First-principles data

Formula, Case, Theory, Remark, Result
gas-phase reaction SnH3(OH) → SnH2 + H2O, -, CCSD(T)//PBE0-D3(BJ), not checked against measurements, activation enthalpy at 298 K (one step) 201.8 kJ/mol
gas-phase reaction CH3NC(CH3)NCO → CH3NCCH2 + NHCO, -, ωB97M-V, this method missed its lab check on main-group barriers, activation enthalpy at 298 K (one step) 178.3 kJ/mol; activation entropy at 298 K and 1 bar (one step) 9 J/(mol K)
gas-phase ligand exchange between MoO2Cl2 and Zn(C2H5)2 to form MoO2(C2H5)Cl and Zn(C2H5)Cl, -, ωB97M-V//ωB97X-D3(BJ), not checked against measurements, "activation enthalpy at 298 K (from separated reactants, singlet path) 3.5 kJ/mol"
gas-phase reaction HCl + Si(CH3)(OSiH3)3 → CH4 + SiCl(OSiH3)3, second reactant: a molecular model of a methyl; surface modeled: a low-k organosilicate, ωB97M-V//ωB97X-D3(BJ), not checked against measurements, "activation enthalpy at 298 K (from separated reactants, singlet path) 153.3 kJ/mol"
gas-phase reaction RuCpEt(CO)2 + H2O → RuCp(OH)(CO)2 + C2H6, -, r2SCAN-D4//PBE0-D3(BJ), not checked against measurements; the barrier from the reactants' complex may be much higher, "activation enthalpy at 298 K (one step, from separated reactants) 184.8 kJ/mol"
gas-phase reaction ZnH(SMe) → Zn + MeSH, -, CCSD(T)//PBE0-D3(BJ), not checked against measurements, activation enthalpy at 298 K (one step) 246.1 kJ/mol
the gas-phase reaction Ta(NtBu)(NEtMe)3 → Ta(NtBu)(NHMe)(NEtMe)2 + C2H4, -, ωB97M-V//PBE0-D3(BJ), not checked against measurements, activation enthalpy at 298 K (one step) 278.2 kJ/mol; Gibbs energy of activation at 298 K and 1 bar (one step) 278 kJ/mol; Gibbs energy of activation at 500 K and 1 bar (one step) 278 kJ/mol; Gibbs energy of activation at 700 K and 1 bar (one step) 278 kJ/mol
gas-phase reaction ZnEt2 → ZnHEt + C2H4, -, ωB97M(2)//PBE0-D3(BJ), not checked against measurements, activation enthalpy at 298 K (one step) 190.3 kJ/mol
gas-phase reaction GeMe3(NHiPr) → GeHMe3 + HN=CMe2, -, ωB97M-V//PBE0-D3(BJ), not checked against measurements, activation enthalpy at 298 K (one step) 292.9 kJ/mol; Gibbs energy of activation at 298 K and 1 bar (one step) 297 kJ/mol; Gibbs energy of activation at 500 K and 1 bar (one step) 299 kJ/mol; Gibbs energy of activation at 700 K and 1 bar (one step) 300 kJ/mol
gas-phase reaction OsCp2 + NH3 → OsCp(NH2) + CpH, -, ωB97M(2)//PBE0-D3(BJ), not checked against measurements; the saddle lies below the separated products; the barrier from the reactants' complex may be much higher, "activation enthalpy at 298 K (one step, from separated reactants) 225.7 kJ/mol"
gas-phase reaction Mo(OiPr)5 → MoH(OiPr)4 + Me2CO, -, PBE0-D3(BJ), not checked against measurements; the saddle lies below the separated products, activation enthalpy at 298 K (one step) 157.6 kJ/mol; activation entropy at 298 K and 1 bar (one step) -12 J/(mol K)
the gas-phase reaction WF4 + NH3 → WF3(NH2) + HF, -, PBE0-D3(BJ), not checked against measurements; the barrier from the reactants' complex may be much higher, "activation enthalpy at 298 K (one step, from separated reactants) 44.6 kJ/mol; activation entropy at 298 K and 1 bar (one step, from separated reactants) -140 J/(mol K)"